Computed values

According to r2SCAN meta-GGA, Pt$_{2}$RhRu (#8) has a unscreened plasma energy of free electrons of 6.42 eV, a least unscreened plasma energy over polarisations of 4.15 eV, a plasmonic quality −ε1/ε2 at 633 nm of 1.1, a sunlight absorbed by an opaque piece of 18 %, a daylight through a 10 nm film of 11 % and a width of hyperbolic range of 0.00 eV.
At the r2SCAN meta-GGA level, Zn$_{2}$AuPt (#25) shows a unscreened plasma energy of free electrons of 7.90 eV, a least unscreened plasma energy over polarisations of 5.89 eV, a plasmonic quality −ε1/ε2 at 633 nm of 1.1, a sunlight absorbed by an opaque piece of 26 %, a daylight through a 10 nm film of 36 % and a width of hyperbolic range of 0.00 eV.
According to r2SCAN meta-GGA, CrNi7 (Fm-3m) has a unscreened plasma energy of free electrons of 4.97 eV, a lowest plasmon of 10.62 eV, a plasmonic quality −ε1/ε2 at 633 nm of 0.62, a sunlight absorbed by an opaque piece of 29 %, a daylight through a 10 nm film of 23 % and a mean interband ε2 from 800 to 2500 nm of 50.
At the r2SCAN meta-GGA level, YbCoC2 (Amm2) shows a unscreened plasma energy of free electrons of 1.70 eV, a least unscreened plasma energy over polarisations of 1.37 eV, a lowest plasmon of 14.77 eV, a sunlight absorbed by an opaque piece of 55 %, a daylight through a 10 nm film of 34 % and a width of hyperbolic range of 0.00 eV.
According to r2SCAN meta-GGA, PtIr$_{3}$Sr$_{2}$Si$_{4}$ (#115) has a unscreened plasma energy of free electrons of 3.91 eV, a least unscreened plasma energy over polarisations of 2.19 eV, a lowest plasmon of 16.99 eV, a plasmonic quality −ε1/ε2 at 633 nm of 0.80, a sunlight absorbed by an opaque piece of 38 % and a daylight through a 10 nm film of 40 %.
According to r2SCAN meta-GGA, InZrHf$_{2}$ (#123) has a unscreened plasma energy of free electrons of 3.72 eV, a least unscreened plasma energy over polarisations of 3.66 eV, a lowest plasmon of 14.77 eV, a plasmonic quality −ε1/ε2 at 633 nm of 0.34, a sunlight absorbed by an opaque piece of 38 % and a daylight through a 10 nm film of 24 %.
According to r2SCAN meta-GGA, La2YCoSn (P4/mmm) has a unscreened plasma energy of free electrons of 3.78 eV, a least unscreened plasma energy over polarisations of 3.44 eV, a lowest plasmon of 12.12 eV, a sunlight absorbed by an opaque piece of 48 %, a daylight through a 10 nm film of 28 % and a width of hyperbolic range of 0.00 eV.
According to r2SCAN meta-GGA, Dy2RhSi3 (P63/mmc) has a unscreened plasma energy of free electrons of 2.89 eV, a lowest plasmon of 16.35 eV, a sunlight absorbed by an opaque piece of 48 %, a daylight through a 10 nm film of 25 %, a width of hyperbolic range of 0.00 eV and a mean interband ε2 from 800 to 2500 nm of 24.